Computed values

formula  symmetry  system  functional  remark  result
Ba2LaTaO6  R-3  -0.5% biaxial strain in the (11-20) plane  r²SCAN  doubtful: the cells may differ in a second way, such as a distortion that only some of them made, so their differences needn't come from the stated change  conduction-band effective mass 0.77 mₑ
NbCoNiAl  F-43m, no. 216  under biaxial strain of -1% in the (001) plane  revTPSS  -  computed energy band gap 0.0 eV
Ru2In3Pb  Pmma, no. 51  -  r2SCAN+SOC  -  density of states within about 0.4 eV of the Fermi energy 0.547 states/eV per atom; configurational energy (Fmmm ordering taken as zero) 4.113 meV per atom
ordered In0.8Ga0.2P0.6As0.4  Cm, no. 8  -  PET-MAD-S 1.6 (machine-learned potential)  -  volume per atom 26 Å3/atom
AuAg2Sn4  C2/m, no. 12  -  mBEEF  doubtful: it includes the strain energy of another functional's geometry  E_form -0.1 eV per atom
Ag4CuIn3  P3m1, no. 156  under biaxial strain of +1.6% in the (11-20) plane  vdW-DF3-opt1  -  computed energy band gap 0.0 eV
CrSn2  P6222, no. 180  -  optB88-vdW  -  net spin moment 0.8 μB per atom
W2FeB2  P4/mbm  +1% uniaxial strain along [001]  PBEsol  -  volume per atom 10 Å3/atom